* InAlP2 (P-4m2) with a substitutional Sn concentration of 3.4×10²⁰/cm³ (3.12% of In lattice sites), non-SOC calculation, ordered alloy host at its undoped r2SCAN lattice constants, periodic neutral impurity array: LAK on r2SCAN geometries (remark: not checked against measurements; its carriers are neither clearly free nor bound) dopant-induced VB edge shift (host-core reference) -0.014 eV, VBM spectral weight 99 %, tin character of the valence band edge 0.3 %, spin splitting at the top of the valence band (E_minority − E_majority) 0.004 eV, shift of the conduction band minimum on doping, referenced to the host atomic cores -0.034 eV, CBM spectral weight 98 %
* Te-doped AlSb (F-43m, 6.25% of Sb sites substituted, 1.1×10²¹ cm⁻³), periodic impurity array (q = 0), undoped r2SCAN+rVV10 latt. params., w/o SOC: TASK on r2SCAN geometries (remark: not checked against measurements) dopant-induced VB edge shift (host-core reference) -0.110 eV, VBM spectral weight 97 %, tellurium character of the valence band edge 2.5 %, shift of the conduction band minimum on doping, referenced to the host atomic cores -0.144 eV, CBM spectral weight 86 %, tellurium character of the conduction band edge 6.7 %
* GaAlAs2 (P-4m2) with a substitutional O concentration of 3.4×10²⁰/cm³ (1.56% of As lattice sites), ordered alloy, periodic array of neutral dopants, at the undoped r2SCAN lattice, site symmetry mm2, no spin-orbit coupling: TASK on r2SCAN geometries (remark: not checked against measurements; another form is close in energy, and other methods may prefer it) dopant-induced VB edge shift (host-core reference) -0.027 eV, VBM spectral weight 94 %, oxygen character of the valence band edge 0.3 %, spin splitting at the top of the valence band (E_minority − E_majority) 0.007 eV, shift of the conduction band minimum on doping, referenced to the host atomic cores 0.038 eV, CBM spectral weight 82 %
* InAlP2 (P-4m2) with a substitutional Zn concentration of 6.8×10²⁰/cm³ (6.25% of Al lattice sites), non-SOC calculation, ordered alloy host at its undoped r2SCAN lattice constants, periodic neutral impurity array: r2SCAN (remark: not checked against measurements) dopant-induced VB edge shift (host-core reference) 0.080 eV, VBM spectral weight 97 %, zinc character of the valence band edge 1.5 %, shift of the conduction band minimum on doping, referenced to the host atomic cores 0.066 eV, CBM spectral weight 99 %, zinc character of the conduction band edge 0.9 %
* ZnTe (F-43m) with Al replacing 1.56% of the Zn atoms (2.8×10²⁰ cm⁻³), periodic impurity array (q = 0), undoped r2SCAN+rVV10 latt. params., w/o SOC: LAK on r2SCAN geometries (remark: not checked against measurements) dopant-induced VB edge shift (host-core reference) -0.023 eV, VBM spectral weight 98 %, aluminum character of the valence band edge 0.1 %, shift of the conduction band minimum on doping, referenced to the host atomic cores -0.051 eV, CBM spectral weight 91 %, aluminum character of the conduction band edge 3.6 %
* 2H-MoSe2 (P63/mmc) with Cl on 2.08% of the Se sites (6.7×10²⁰ cm⁻³), bulk layered crystal, periodic array of neutral dopants, at the undoped r2SCAN+rVV10 lattice, site symmetry 3m, no spin-orbit coupling: r2SCAN on r2SCAN+rVV10 geometries (remark: not checked against measurements; another form is close in energy, and other methods may prefer it) dopant-induced VB edge shift (host-core reference) -0.022 eV, VBM spectral weight 99 %, chlorine character of the valence band edge 0.2 %, spin splitting at the top of the valence band (E_minority − E_majority) 0.021 eV
* Sn_B-doped cubic BN (F-43m) at 6.25% B-site occupancy (5.3×10^21 cm^-3), neutral dopants arranged periodically, fixed undoped r2SCAN cell, without spin-orbit interaction: LAK on r2SCAN geometries (remark: not checked against measurements) dopant-induced VB edge shift (host-core reference) 0.000 eV, VBM spectral weight 84 %, tin character of the valence band edge 5.1 %, shift of the conduction band minimum on doping, referenced to the host atomic cores -0.470 eV, CBM spectral weight 93 %, tin character of the conduction band edge 21 %
* 2H-WSe2 (space group P63/mmc) doped with 2.0×10²¹ cm⁻³ antimony occupying 6.25% of the selenium sites, neutral dopants periodically arranged in the layered bulk, cell fixed to the undoped r2SCAN+rVV10 one, spin-orbit interaction omitted: TASK on r2SCAN+rVV10 geometries (remark: not checked against measurements) dopant-induced VB edge shift (host-core reference) 0.137 eV, VBM spectral weight 96 %, antimony character of the valence band edge 5.0 %, spin splitting at the top of the valence band (E_minority − E_majority) 0.060 eV, shift of the conduction band minimum on doping, referenced to the host atomic cores 0.021 eV, CBM spectral weight 95 %
* Zn-doped AlSb (F-43m, 6.25% of Al sites substituted, 1.1×10²¹ cm⁻³), periodic impurity array (q = 0), undoped r2SCAN+rVV10 latt. params., w/o SOC: LAK on r2SCAN geometries (remark: not checked against measurements) dopant-induced VB edge shift (host-core reference) 0.158 eV, VBM spectral weight 95 %, zinc character of the valence band edge 2.8 %, shift of the conduction band minimum on doping, referenced to the host atomic cores 0.098 eV, CBM spectral weight 99 %, zinc character of the conduction band edge 1.9 %
* ZnO (P63mc) at a doping level of 2.6×10²¹ cm⁻³ (6.25% substitution of Zn by As), periodic array of neutral dopants, undoped r2SCAN lattice, site symmetry m, no SOC: HSE06 on r2SCAN geometries (remark: not checked against measurements) dopant-induced VB edge shift (host-core reference) -0.029 eV, VBM spectral weight 68 %, arsenic character of the valence band edge 0.7 %, shift of the conduction band minimum on doping, referenced to the host atomic cores 0.245 eV, CBM spectral weight 79 %, arsenic character of the conduction band edge 6.9 %
* 4H-SiC (space group P6₃mc) in which Pb replaces 2.78% of the C atoms (1.3×10²¹ cm⁻³), uncharged dopants in a regular array, each on a hexagonal site next to 4 silicon atoms, r2SCAN lattice as before doping, 3m symmetry at the dopant, SOC ignored: LAK on r2SCAN geometries (remark: not checked against measurements; another form is close in energy, and other methods may prefer it) dopant-induced VB edge shift (host-core reference) -0.208 eV, VBM spectral weight 79 %, lead character of the valence band edge 1.1 %, shift of the conduction band minimum on doping, referenced to the host atomic cores -0.113 eV, CBM spectral weight 88 %, lead character of the conduction band edge 5.5 %
* BAs (F-43m) with Se replacing 1.56% of the As atoms (5.7×10²⁰ cm⁻³), neutral dopants arranged periodically, fixed undoped r2SCAN cell, without spin-orbit interaction: TASK on r2SCAN geometries (remark: not checked against measurements) dopant-induced VB edge shift (host-core reference) -0.040 eV, VBM spectral weight 99 %, selenium character of the valence band edge 0.6 %, shift of the conduction band minimum on doping, referenced to the host atomic cores -0.067 eV, CBM spectral weight 97 %, selenium character of the conduction band edge 3.1 %
* ZnSe (F-43m) with Li replacing 1.56% of the Zn atoms (3.4×10²⁰ cm⁻³), neutral dopants arranged periodically, fixed undoped r2SCAN cell, without spin-orbit interaction: TASK on r2SCAN geometries (remark: not checked against measurements) dopant-induced VB edge shift (host-core reference) 0.031 eV, VBM spectral weight 97 %, lithium character of the valence band edge 0.2 %, shift of the conduction band minimum on doping, referenced to the host atomic cores 0.043 eV, CBM spectral weight 98 %, lithium character of the conduction band edge 0.1 %
* cubic BN (F-43m) with Mg on 6.25% of the B sites (5.3×10²¹ cm⁻³), periodic array of neutral dopants, at the undoped r2SCAN lattice, no spin-orbit coupling: LAK on r2SCAN geometries (remark: not checked against measurements) dopant-induced VB edge shift (host-core reference) 0.351 eV, VBM spectral weight 74 %, magnesium character of the valence band edge 2.8 %, shift of the conduction band minimum on doping, referenced to the host atomic cores 0.044 eV, CBM spectral weight 95 %, magnesium character of the conduction band edge 4.6 %
* In2O3:Re (Ia-3, [Re] = 9.5×10²⁰ cm⁻³, 3.12% of In sites), charge-neutral periodic doping, site bonded to 6 oxygen atoms, cell fixed to the undoped r2SCAN lattice, dopant site symmetry -3, no spin-orbit interaction: r2SCAN (remark: not checked against measurements) dopant-induced VB edge shift (host-core reference) -0.051 eV, VBM spectral weight 87 %, rhenium character of the valence band edge 0.2 %, spin splitting at the top of the valence band (E_minority − E_majority) 0.017 eV, shift of the conduction band minimum on doping, referenced to the host atomic cores 0.034 eV, CBM spectral weight 89 %
* InP (F-43m) with As replacing 1.56% of the P atoms (3.1×10²⁰ cm⁻³), periodic impurity array (q = 0), undoped r2SCAN+rVV10 latt. params., w/o SOC: LAK on r2SCAN geometries (remark: not checked against measurements) dopant-induced VB edge shift (host-core reference) 0.010 eV, VBM spectral weight 100 %, arsenic character of the valence band edge 1.8 %, shift of the conduction band minimum on doping, referenced to the host atomic cores 0.001 eV, CBM spectral weight 100 %, arsenic character of the conduction band edge 0.7 %